1. MnFe3Pd3Ni (space group Pmm2), +1.6% biaxial strain parallel to (001): GGA-PBEsol magnetic moment per atom 1.72 μB/atom